Crystal; Case; Functional; Remark; Oxygen-17 quadrupolar coupling C_Q [MHz]
amorphous InGaZnO4; "O atom (bonded to 1 In, 1 Ga and 2 Zn; to 2 In and 1 Zn without the defect; 3.45 Å from the defect) at interstitial H (charge -1; as a hydroxyl; nearest metals Zn at 2.1 Å, Ga at 2.4 Å, In at 2.5 Å, Zn at 2.6 Å and Zn at 2.7 Å)"; LAK on r2SCAN geometries; "such values missed their lab check; a learned potential made the glass; metals trap two of the electrons, and in HSE06 such forms are almost never as stable as charge +1; includes a lasting rearrangement of the glass"; -1.21